DFT results

gaseous WOCl4(C2H4), name: tetrachloro(ethylene)oxotungsten; B2GP-PLYP-D3(BJ)//ωB97X-D3(BJ) (remark: not checked against measurements); vertical IE: 10.61 eV; adiabatic IP (cation undergoes rearrangement): 9.42 eV; electron affinity (vertical): 3.10 eV; electron affinity (adiabatic): 3.39 eV; vertical detachment energy of the anion: 3.55 eV
gaseous PdCpF, name: (cyclopentadienyl)fluoropalladium; r2SCAN-D4//ωB97X-D3(BJ) (remark: not checked against measurements; a ground state's spin is unsure); vertical IE: 8.02 eV; adiabatic IP: 7.73 eV; electron affinity (vertical): 1.43 eV; electron affinity (adiabatic): 1.93 eV
gaseous SiF2(NCO), name: difluoro(isocyanato)silicon; CCSD(T)//ωB97X-D3(BJ) (remark: not checked against measurements); vertical IE: 9.77 eV; adiabatic IP: 8.25 eV; electron affinity (vertical): 1.69 eV; electron affinity (adiabatic): 2.60 eV; vertical detachment energy of the anion: 3.53 eV
gaseous TiOBr, name: bromooxotitanium; PBE0-D3(BJ)//ωB97X-D3(BJ) (remark: not checked against measurements); vertical IE: 8.63 eV; adiabatic IP: 8.02 eV; electron affinity (vertical): 1.49 eV; electron affinity (adiabatic): 1.60 eV; vertical detachment energy of the anion: 1.69 eV
gaseous BrO2, name: bromine dioxide; CCSD(T)//ωB97X-D3(BJ) (remark: not checked against measurements); vertical IE: 10.54 eV; adiabatic IP: 10.50 eV; electron affinity (vertical): 2.17 eV; electron affinity (adiabatic): 2.49 eV; vertical detachment energy of the anion: 2.57 eV
gaseous InMe3(OMe2), name: (dimethyl ether)trimethylindium; r2SCAN-D4//ωB97X-D3(BJ) (remark: not checked against measurements); vertical IE: 8.10 eV; adiabatic IP: 7.19 eV
gaseous VOBr3, name: tribromooxovanadium; B2GP-PLYP-D3(BJ)//ωB97X-D3(BJ) (remark: not checked against measurements; spin-contaminated); vertical IE: 10.77 eV
gaseous RuHCl3, name: trichlorohydridoruthenium; PBE0-D3(BJ)//ωB97X-D3(BJ) (remark: not checked against measurements; a ground state's spin is unsure); vertical IE: 9.42 eV; adiabatic IP (cation undergoes rearrangement): 9.41 eV; electron affinity (vertical): 2.69 eV; electron affinity (adiabatic): 3.31 eV; vertical detachment energy of the anion: 3.51 eV
gaseous Si(nPr)F2, name: difluoro(propyl)silicon; B2GP-PLYP-D3(BJ)//ωB97X-D3(BJ) (remark: not checked against measurements); vertical IE: 8.55 eV; adiabatic IP: 7.18 eV; electron affinity (vertical): 0.82 eV; vertical detachment energy of the anion: 2.13 eV
gaseous Bi(vinyl), name: vinylbismuth; r2SCAN-D4//ωB97X-D3(BJ) (remark: not checked against measurements); vertical IE: 7.55 eV; adiabatic IP: 7.56 eV; electron affinity (vertical): 1.09 eV; electron affinity (adiabatic): 1.16 eV; vertical detachment energy of the anion: 1.15 eV
gaseous MnO2, name: manganese dioxide; CCSD(T)//ωB97X-D3(BJ) (remark: spin-contaminated); vertical IE: 10.64 eV
gaseous Au(NH3), name: amminegold; r2SCAN-D4//ωB97X-D3(BJ) (remark: not checked against measurements); vertical IE: 7.32 eV; adiabatic IP: 6.99 eV; electron affinity (vertical): 0.75 eV; adiabatic electron affinity EA_ad (anion fragments into a weakly bound complex): 1.87 eV; vertical detachment energy (VDE) of the anion as a loosely bound fragment complex: 2.50 eV
gaseous HCNH, name: iminomethyl radical; r2SCAN-D4//ωB97X-D3(BJ) (remark: not checked against measurements); vertical IE: 8.98 eV; vertical detachment energy of the anion: 0.62 eV
gaseous In(O2CH)2, name: bis(formato)indium; ωB97M-V//ωB97X-D3(BJ) (remark: not checked against measurements); vertical IE: 8.65 eV; adiabatic IP: 7.45 eV; electron affinity (vertical): 2.04 eV; electron affinity (adiabatic): 2.86 eV; vertical detachment energy of the anion: 3.61 eV
gaseous SeMe(SMe), name: (methanethiolato)(methyl)selenium; CCSD(T)//ωB97X-D3(BJ) (remark: not checked against measurements); vertical IE: 8.67 eV; adiabatic IP: 7.93 eV; electron affinity (adiabatic): 0.37 eV; vertical detachment energy of the anion: 1.54 eV
gaseous Ti(SH), name: (sulfanyl)titanium; ωB97M-V//ωB97X-D3(BJ) (remark: not checked against measurements; not a one-electron transition, so may not be a spectrum's first strong band); vertical IE: 6.63 eV